With mTASK, we obtain for Cs₃ScF₆ (space group Fm-3m) (remark: doubtful) an electron band mass of 6.09 m_e.
With DFT-r2SCAN, we obtain for GaAlBP₃ (space group Cm) an electron band mass of 0.36 m_e.